DFT results

At the r2SCAN meta-GGA level, H1 Pb1 Y1 (space group P6̄m2) shows a Re εr at 633 nm wavelength of 9.7 and an imaginary part of the dielectric constant at a wavelength of 633 nm of 15.
According to r2SCAN meta-GGA, Nb5 Ru1 Ti2 (space group Pbam) has a Re εr at 633 nm wavelength of -4.3 and an imaginary part of the dielectric constant at a wavelength of 633 nm of 25.
At the r2SCAN meta-GGA level, Cu3 Fe1 (space group P4/mmm) shows a Re εr at 633 nm wavelength of -11 and an imaginary part of the dielectric constant at a wavelength of 633 nm of 17.
According to r2SCAN meta-GGA, Au2 Bi2 Mg5 (space group Cmce) has a Re εr at 633 nm wavelength of -11 and an imaginary part of the dielectric constant at a wavelength of 633 nm of 29.